## Mo2S8TaTi (P-6m2, no. 187), +0.8% uniaxial strain along [1-100]
TASK results
DOS near EF (about ±0.4 eV): 0.279 states/eV per atom

## CoGe4La2Pt3 (P-4m2, no. 115), no spin
DFT-PBEsol results
DOS near EF (about ±0.4 eV): 0.640 states/eV per atom
ΔE vs. the FM-initialized calculation: 93.10 meV per Co atom